N2 adsorbed on aminated monoclinic HfO2(001), with 3.8 bridging NH2 and 3.8 bridging OH per nm², coverage 0.95 per nm², intact by rev-vdW-DF2//r²SCAN+rVV10 (remark: not checked against measurements; the surface is metastable, as it has a lower form) → adsorption energy (negative if bound) -0.16 eV
Ru(CH$_{2}$CHCHCH$_{2}$)(CO)$_{3}$* → Ru(CH$_{2}$CHCHCH$_{2}$)(CO)$_{2}$* + CO* on Ru(0001) by harmonic transition-state theory on optB88-vdW//rev-vdW-DF2 (remark: the same calculation in rev-vdW-DF2 missed its lab check on barriers; a ligand is bound by another atom than usual) → log10 of the rate constant of the forward reaction in s⁻¹ at 200 °C 6.7, log10 of the rate constant of the forward reaction in s⁻¹ at 300 °C 8.0, log10 of the rate constant of the forward reaction in s⁻¹ at 400 °C 8.9
AlCl2* + CuCl* → AlCl3* + Cu* on Al/Cu-terminated θ-CuAl2(101) by RPBE//rev-vdW-DF2 (remark: only an estimate, as no saddle converged) → activation energy relative to the separately adsorbed reactants 0.54 eV
α-cristobalite SiO2(101) with 4.9 single silanols per nm², band of the bend of OH bonded to Si (mixed with the Si-O stretch of OH bonded to Si; motion of the slab's own bonds; the higher in wavenumber of 2 such; 4 modes per cell) at the reacting site before the step O-SiMe3* + WF6 → O-WF5* + SiMe3F (earlier: SiMe3(NMe2) binds at O-H and loses NMe2 as HNMe2), 1.6 nm² cell by rev-vdW-DF2 (remark: such values missed their lab check in r2SCAN+rVV10) → harmonic band position averaged over modes with intensities as weights 974 cm⁻¹
NH$_{2}$/NH-terminated a-Si$_{3}$N$_{4}$ (4.3 NH$_{2}$ nm⁻², 4.3 NH nm⁻²), etch step (*N)2SiF2 + HCl(g) → (*N)SiClF2 + *NH (HCl breaking the Si-N back bond; once the site has reacted with 1 HF), site: Si, initial bonds: F 1.59 Å, F 1.60 Å, N 1.71 Å, N 1.73 Å, bond broken: 1.71 Å, cell area: 1.16 nm² by HSE06-D3(BJ)//r²SCAN+rVV10 (remark: r2SCAN+rVV10 missed its lab check on barriers; a higher saddle may lie on the way; its edge-sharing tetrahedra may be unusually reactive; one patch of a glass that a learned potential made; one site of one small amorphous model; the saddle covers only a later part of the step; the saddle covers only part of the step; the saddle may be that of another motion; the surface is metastable, as it has a lower form) → reverse barrier 0.88 eV
metallic rhodium (Rh) (Fm$\bar{3}$m), random distribution of Nb on the Rh sublattice, c = 2.9/100 per lattice site by DFT (PBEsol) → N(E$_{F}$) 1.2 states/(eV atom)
cubic yttrium(III) oxide, $\mathrm{V_{O}}$–$\mathrm{Si_{Y}}$, net charge -3, at the Y lattice position having 6 O atoms 2.25 to 2.33 Å away by r2SCAN meta-GGA (remark: such values missed their lab check) → initial-state O 1s BE shift vs. pristine bulk (one atom, 2.2 Å from defect center) -0.15 eV, initial-state O 1s BE shift vs. pristine bulk (one atom, 3.1 Å from defect center) -1.26 eV, initial-state O 1s BE shift vs. pristine bulk (one atom, 3.3 Å from defect center) -1.53 eV, initial-state O 1s BE shift vs. pristine bulk (one atom, 3.4 Å from defect center) -1.53 eV, initial-state O 1s ΔBE referenced to the defect-free host (1 atom, distance to defect center 3.7 Å, algebraic minimum over 2 nonequivalent sites at that distance) -0.62 eV, initial-state O 1s core-level binding energy shift relative to the pristine crystal, averaged over 2 atoms at 3.7 Å from the defect center (higher value of 2 inequivalent site types at that distance) -0.56 eV
In-Ga-Zn oxide (amorphous, 2:1:3 metal atomic ratio), Zn atom (bonded to 3 O; to 4 O without the defect; 2.60 Å from the defect) at interstitial H (charge +1; as a hydroxyl; nearest metals In at 2.5 Å, Zn at 2.6 Å, In at 2.6 Å, Zn at 2.7 Å and Zn at 2.8 Å) by r2SCAN meta-GGA (remark: such values missed their lab check; a learned potential made the glass) → C_Q(⁶⁷Zn) 48.5 MHz, EFG asymmetry parameter η 0.13
bare GaAs(110) following chlorine adsorption, 17.7 × 10¹⁴ cm⁻² Cl added, removal of one surface atom as AsCl3(g), 1.35 nm² slab cell by HSE06//r²SCAN+rVV10 (remark: not checked against measurements; a rebuilt layer, which a real surface needn't reach; an upper bound) → removal energy of the most easily removed site found, with surface species providing any ligands -0.08 eV
magnesia (MgO) (Fm$\bar{3}$m), $\mathrm{Ti_{Mg}}$–$\mathrm{Sc_{Mg}}$, charge +1, spin 1, about C2v symmetry, nucleus: O with 5 Mg at 2.08 to 2.12 Å and 1 Ti at 2.16 Å, 2.16 Å from the atom with the most spin, mean of 2 alike by DD-PBE0 on HSE06 geometries (remark: the sign means little, as η is near 1) → ¹⁷O NQCC 0.31 MHz
beta-gallia, $\mathrm{Ga_{i}}$–$\mathrm{Mg_{Ga}}$, charge 0, on the Ga site with 6 O at 1.94 to 2.08 Å, atom: O with 3 Ga at 1.91 to 1.93 Å and 1 Mg at 2.23 Å, 2.2 Å from the defect by HSE06 ΔSCF on r²SCAN geometries (remark: such values missed their lab check) → oxygen 1s core-electron binding energy minus its value at the same site in the defect-free lattice -0.89 eV, ΔE$_{B}$(O 1s) relative to the perfect-crystal O site average -0.79 eV
interstitial H in amorphous In-Ga-Zn oxide (In:Ga:Zn = 1:3:2), 168-atom sample no. 4, Fermi level at the conduction band minimum, against ½H2 by HISS (remark: a learned potential made the glass; the activation energy is too high, to judge by measurements) → formation plus migration energy for long-range diffusion, from the lowest-energy site, charge state +1 1.04 eV
hydroxylated wurtzite ZnO(0001) (5.6 bridging OH/nm²), C atom (bonded to H and 2 C; one of 3 alike) of intact adsorbed pyridine, at a coverage of 0.92/nm² by r²SCAN ΔSCF on r²SCAN+rVV10 geometries (remark: not checked against measurements; the slab has an unscreened polarization field; a bond of the surface opens) → initial-state part of the C 1s shift (relative to C bonded to H and 2 C in gaseous pyridine, a mean over 3 such atoms) 0.12 eV
alpha-aluminium oxide (R$\bar{3}$c), $\mathrm{Cu_{i}}$–$\mathrm{Mg_{Al}}$, charge -1, spin 1/2, about C3 symmetry, nucleus: O with 4 Al at 1.81 to 2.00 Å, 4.38 Å from the atom with the most spin, mean of 3 alike by HSE06 hybrid DFT (remark: this charge is never the stable one) → oxygen-17 hyperfine interaction tensor eigenvalue closest to zero -10.7 MHz, ¹⁷O principal hyperfine coupling constant (middle by magnitude) -10.8 MHz, largest-magnitude principal value of the ¹⁷O hyperfine tensor -12.7 MHz, A$_{iso}$^core(¹⁷O) 0.20 MHz
vacancy on the Ge site near the interface of HfO$_{2}$/SiO$_{2}$ on Si$_{0.75}$Ge$_{0.25}$(001) pseudomorphic to Si, 4.5 Å into the Si0.75Ge0.25 from interface 4, the lower (001) face of Si0.75Ge0.25 against SiO2, at a site bonded to 1 Ge + 3 Si, Fermi level at the VBM of Si0.75Ge0.25, against Ge by r2SCAN meta-GGA (remark: one site in one model; a nearby site is lower; a lower state of another sort isn't counted; not checked against measurements) → defect formation energy E$_{f}$ for q = 0 3.55 eV
wurtzite gallium(III) nitride (P6$_{3}$mc), $\mathrm{Pt_{i}}$, charge +1, spin 1/2, about C1 symmetry, nucleus: Ga with 4 N at 1.89 to 2.05 Å and 1 Pt at 2.48 Å, 2.48 Å from the atom with the most spin by PBEsol on HSE06 geometries → e²qQ/h for ⁶⁹Ga -29.5 MHz, Voronoi atomic spin population ρ 0.008 electrons